L21 ScPd₂In | r2SCAN meta-GGA | number of electrons in occupied 5p states per In atom: 2.4 | mean energy of the filled indium 5p states measured from the Fermi level: -2.94 eV
TlCrO₄F in C2/m | r2SCAN meta-GGA | number of electrons in occupied 6s states per Tl atom: 0.6 | occupied Tl 6s band center relative to the valence band maximum: -5.60 eV | number of electrons in occupied 6p states per Tl atom: 0.6 | occupied Tl 6p band center relative to the valence band maximum: -3.42 eV | number of electrons in occupied 3d states per Cr atom: 3.9 | occupied Cr 3d band center relative to the valence band maximum: -3.42 eV
ZnIn₅Ga in C2/c | r2SCAN meta-GGA | number of electrons in occupied 4s states per Ga atom: 1.4 | mean energy of the filled gallium 4s states measured from the Fermi level: -5.47 eV | number of electrons in occupied 4p states per Ga atom: 2.1 | mean energy of the filled gallium 4p states measured from the Fermi level: -3.31 eV
NaBaIrH₆ in F-43m | r2SCAN meta-GGA | number of electrons in occupied 5p states per Ba atom: 6.0 | occupied Ba 5p band center relative to the valence band maximum: -10.93 eV | number of electrons in occupied 5d states per Ir atom: 8.2 | occupied Ir 5d band center relative to the valence band maximum: -1.02 eV | number of electrons in occupied 1s states per H atom: 1.3 | occupied H 1s band center relative to the valence band maximum: -2.11 eV
SrSnO2 in Pmmn | r2SCAN+rVV10 | number of electrons in occupied 5s states per Sn atom: 1.5 | occupied Sn 5s band center relative to the valence band maximum: -4.37 eV | number of electrons in occupied 5p states per Sn atom: 1.4 | occupied Sn 5p band center relative to the valence band maximum: -2.09 eV | number of electrons in occupied 2p states per O atom: 5.1 | occupied O 2p band center relative to the valence band maximum: -1.72 eV
Sc₈Cu₂Ga in C2/m | r2SCAN meta-GGA | number of electrons in occupied 4p states per Ga atom: 2.7 | mean energy of the filled gallium 4p states measured from the Fermi level: -2.23 eV
MgIrAuZn in Pmmm | r2SCAN meta-GGA | number of electrons in occupied 5d states per Ir atom: 8.6 | mean energy of the filled iridium 5d states measured from the Fermi level: -2.29 eV | number of electrons in occupied 5d states per Au atom: 9.7 | mean energy of the filled gold 5d states measured from the Fermi level: -5.41 eV | number of electrons in occupied 3d states per Zn atom: 10 | mean energy of the filled zinc 3d states measured from the Fermi level: -7.46 eV
BaCu₂Sn in P6₃/mmc | r2SCAN meta-GGA | number of electrons in occupied 5p states per Ba atom: 6.0 | mean energy of the filled barium 5p states measured from the Fermi level: -14.30 eV | number of electrons in occupied 3d states per Cu atom: 9.8 | mean energy of the filled copper 3d states measured from the Fermi level: -3.31 eV | number of electrons in occupied 5s states per Sn atom: 1.5 | mean energy of the filled tin 5s states measured from the Fermi level: -8.07 eV